DFT results

When ScSbS$_{3}$ (space group #11) is calculated with r2SCAN+rVV10, the minimum site-exchange energy of two unlike atoms is 0.32 eV.

We ran r²SCAN on Al$_{3}$TiN$_{4}$ (space group #31) and found that its E$_{form}$ is -1.47 eV/atom.

We ran HSE06 on ZnZrS (space group P4/nmm) and found that its E$_{form}$ is -0.96 eV/atom.

As measured, MoO2 (P21/c) has a density of 6470 kg/m³ (298 K). We ran r2SCAN+U on rutile MoO$_{2}$ (space group #136) and found that its ρ is 6.13 g/cm3, its energy relative to competing phases is -93 meV per atom and its D(E$_{F}$) is 0.10 per eV per atom.

When AlSeI (space group #62) is calculated with r2SCAN+rVV10, the shear modulus G is 13 GPa and the modulus of elasticity is 31 GPa.

When NASICON-type Na$_{4}$Zr$_{2}$Si$_{3}$O$_{12}$ is calculated with r²SCAN, the hole self-trapping energy is 0.78 eV and the depth of the hole polaron level is 2.38 eV.

When Lu$_{2}$O$_{2}$(O$_{2}$) (space group #12) is calculated with r²SCAN, the crystal elongation from the Wulff construction is 1.12, the equilibrium crystal shape (ECS) flatness is 1.04, the relative area of the most exposed facet family in the Wulff construction is 59 %, the average surface energy of the equilibrium crystal shape is 1.11 J m⁻², the formation energy of a 5-nanometer particle is -3.077 eV/atom and the Wulff crystal sphericity is 0.84.

We ran r²SCAN on FeCo$_{2}$Pd$_{3}$ (space group #123) (remark: the magnetic order is undecided) and found that its largest local moment is 3.07 μB, its net magnetization is 1.15 T, its absolute DOS spin polarization at E$_{F}$ is 66 % and its energy advantage of parallel spin alignment over the best alternative arrangement is 3 meV per magnetic atom.

When ReOsAlSi2 (space group I4mm) is calculated with r²SCAN, the ρ is 11.55 g/cm3, the energy relative to competing phases is -31 meV per atom and the E$_{coh}$ is 6.23 eV/atom.

We ran r²SCAN on RhZnAl2 (space group P-3m1) and found that its ρ is 6.16 g/cm3, its E$_{coh}$ is 4.17 eV/atom and its D(E$_{F}$) is 0.241 per eV per atom.

When La$_{2}$MgSiN$_{4}$ (10-1) (space group #11) is calculated with HSE06, as a correction to r2SCAN+rVV10, the HSE06 ionisation potential (IP) for the lowest-energy facet is 3.18 eV and the E$_{vac}$ − E$_{C}$ (HSE06) is 1.16 eV.

When Ca5(PO4)3F (P63/m) is measured, the formation enthalpy is -13744 kJ/mol for Ca10(PO4)6F2 (apatite, 298.15 K). When fluorapatite (Ca$_{5}$(PO$_{4}$)$_{3}$F) is calculated with r²SCAN, the E$_{form}$ is -3.26 eV/atom.

We ran HSE06 on K$_{19}$BaO(CN$_{2}$)$_{8}$F$_{3}$ (space group #8) and found that its computed electronic band gap is 4.46 eV.

We ran RPBE on PbLu$_{6}$Bi$_{9}$Te$_{24}$ (space group #160) (remark: on (0001)) and found that its E$_{pzc}$ from RPBE is 0.93 V and its EDL capacitance calculated with the RPBE functional is 10.6 μF/cm².

We ran r²SCAN on Ba7In4HfTa4O24 (space group R3m) and found that its bulk modulus K is 164 GPa.

When SrCa$_{2}$O$_{3}$ (space group #71) is calculated with r²SCAN, the net spin moment is 0.00 μB/atom.